Crystal & Space group & Theory & Result \\
\hline
Au1 Li1 S1 & Cmcm, no. 63 & DFT (LDA) & static relative permittivity 14.9 \\
Se6 Si3 Sn2 & C2, no. 5 & DFT (r2SCAN) & volume 24.1 Å³/atom \\